Computed values

Q: What does r2SCAN give for the (110) surface of TiW (Cmme) (6.4 Å film)?
A: The work function Φ is 3.80 eV.

Task: estimate the r2SCAN result for a (11-20)-oriented surface of rhombohedral Sb4Te3 (No. 166) (6.5 Å film).
Answer: work function Φ 4.75 eV

Task: estimate the r2SCAN result for a (11-20)-oriented surface of hexagonal GeIr2Mg4Si (No. 187) (10.5 Å film).
Answer: work function Φ 4.31 eV

Task: estimate the HSE06 result for a (1 1 0)-oriented surface of cubic AlCuIrZr (No. 216) (8.9 Å film).
Answer: work function Φ 3.87 eV